Crystal & System & Theory & Remark & Built-in potential difference at zero D field (electron SBH, top minus bottom) [V] \\
\hline
orthorhombic (Pca2_1) Hf0.5Zr0.5O2(111) ferroelectric capacitor with Ru(0001) electrodes at zero bias & 6 cation planes thick, ordered alloy, hcp Ru strained to fit the film, abrupt single-domain model, polarization counted from cubic fluorite, with Sn in place of all the outermost cations at its top interface & LDA on r²SCAN+rVV10 geometries & not checked against measurements; such voltages were far off in lab checks, mostly with the wrong sign & 0.37 \\
a shorted capacitor of polar (Pca21) Hf0.5Zr0.5O2 (001) between Si-ended CoSi2(001) electrodes & 8 cation planes thick, ordered alloy, fluorite-type CoSi2 strained to fit the film, abrupt single-domain model, polarization counted from cubic fluorite, with 1/2 O removed and 1/2 N added for each outermost cation at its top interface & RPBE on r²SCAN+rVV10 geometries & not checked against measurements; the electrode is strained by up to 5.1%; such voltages were far off in lab checks, mostly with the wrong sign & 0.19 \\